Simulation summary

Q: What does r2SCAN molecular dynamics give for the Se recoil in WSe2 (2H polytype, bonded to 3 W, 150-atom cell at 0 K, at r2SCAN+rVV10's lattice, kicked along [-1 0.24 0.76 0.03], 38° from pointing at a bonded neighbour, on a line that passes 1.0 Å from the Se atom 3.1 Å ahead)?
A: The max. PKA displacement (E_PKA = 27.1 eV) is 7.15 Å and the max. PKA displacement (E_PKA = 29.7 eV) is 5.68 Å.

Task: estimate the r2SCAN on HSE06 geometries result for a Zr–Zr defect pair (Zr_Al–Zr_Al) in sapphire (Al2O3) (charge -1, spin 1/2, about Ci symmetry, nucleus: Zr with 6 O at 2.07 to 2.23 Å, part of the defect and with the most spin, mean of 2 alike) (remark: hardly checked against measurements for such a metal; the orbital term is left out, and may be large; the isotropic part lacks core polarization; in a test radical the isotropic part was over 25% off the all-electron value).
Answer: Zr-91 spin-dipolar hyperfine constant A_dip (A∥ = A_iso + 2A_dip) 9.84 MHz

Q: What does BEEF-vdW on rescaled rev-vdW-DF2 geometries give for Rh substituted for one Si atom in the top plane of the Si-terminated C49-TiSi2(021) surface (axes a < c < b, Rh relaxes off the site) (remark: the same calculation in rev-vdW-DF2 missed its lab check on pure metals; the real surface would probably be partly covered by its own adatoms; not fully relaxed)?
A: The substitutional energy of Rh at the Si site (μ_Rh and μ_Si from the pure solids) is 0.05 eV and the energy of segregation from the corresponding site 5.4 Å deep to this site (negative if favorable) is -0.60 eV.

Q: What does LAK ΔSCF on r2SCAN geometries give for a hydroxyl's O at an O vacancy holding two H (charge +2) in amorphous InGaZnO4 (cooled at 3 K/ps) (remark: a learned potential made the glass; some sites include a lasting rearrangement of the glass)?
A: The 1σ width of the O 1s core-level shift (CLS) distribution for 8 sites is 0.47 eV.

Q: What does HSE06 hybrid DFT give for In-site Os (Os_In) in bixbyite In2O3 [No. 206] (on the In site with 6 O neighbours at a mean 2.19 Å, net spin 2 μB at charge +3 and 3 μB at charge +2, in a metastable form at charge +2) (remark: such barriers missed their lab check, and real ones can be far lower)?
A: The ΔE_b for e⁻ capture (Marcus), initial charge state +3 is 0.08 eV.

Task: estimate the r2SCAN+rVV10 result for an adsorbed Ag monomer on Rh(111) stretched biaxially by 1.5% (remark: this method missed its lab check on metal adatoms; the slab's magnetism may be an artefact).
Answer: energy change on adsorbing an isolated atom on the surface (negative if bound) -2.869 eV

Task: estimate the r2SCAN+rVV10 result for a C atom (in C5H12CuSi; bonded to 3 H and Si; one of 3 alike) of the adsorbed product of the step O-H* + Cu(hfac)(vtms) → O-Cu(vtms)* + Hhfac (vtms = vinyltrimethylsilane) on monoclinic HfO2(-111) hydroxylated to 2.3 bridged and 2.3 terminal OH groups/nm² (coverage 0.76 per nm²) (remark: the product may have lower forms).
Answer: internuclear distance of the carbon-hydrogen bond 1.09 Å, internuclear distance of the carbon-silicon bond 1.87 Å and vertical distance above the highest heavy atom of the adsorbate-free surface 4.3 Å

Q: What does HSE06 on r2SCAN geometries give for interstitial Ir in amorphous Ta3N5 (mean over cells' lowest sites) (remark: not checked against measurements; a learned potential made the glass; charge or spin leaves the guest in some cells; a charge between them is left out, as it didn't stay on the guest)?
A: The trap level E_t − E_v (+/-) is 1.84 eV.

Q: What does RPBE//rev-vdW-DF2 give for MoBr2 on the Mo/Si-terminated (110) surface of tetragonal MoSi2 (remark: the same calculation in rev-vdW-DF2 missed its lab check)?
A: The formation energy with Mo(s), HBr(g) and H2(g) as reference states is -1.77 eV.

Q: What does r2SCAN with HSE06 band edges give for Sr-site Ce (Ce_Sr) in cubic SrTiO3 [No. 221] (remark: a further charge may be stable; not checked against measurements)?
A: The highest thermodynamically stable charge state is 2 e and the lowest stable defect charge state is 0.00 e.

Q: What does HSE06 hybrid DFT give for hydrogen-occupied oxygen vacancy (one H) in a-In-Ga-Zn-O, metal atomic ratio In:Ga:Zn = 4:1:1 (mean over 3 sites with 4 In around the site) (remark: a learned potential made the glass; not checked against measurements)?
A: The vacancy-filling energy per H relative to H2 gas, with charge +2 empty and +1 filled and the Fermi energy at the conduction-band minimum (negative if favorable) is 0.20 eV.

Task: estimate the r2SCAN meta-GGA result for an Al vacancy near the heterointerface of Al0.5Ga0.5N grown pseudomorphically on GaN(0001) (3.5 Å into the Al0.5Ga0.5N from interface 2, the N face, (000-1), of GaN against Al0.5Ga0.5N, at a site bonded to 4 N, Fermi level at the VBM of GaN, against fcc Al) (remark: one site in one model; the defect moves or rebonds away from this site; not checked against measurements).
Answer: E_f (q = +2) 9.83 eV